First-principles data

According to rMS-RPBEl, Co7 Fe1 [Pmmm, orthorhombic] has a magnetic moment per atom of 1.9 Bohr magnetons per atom.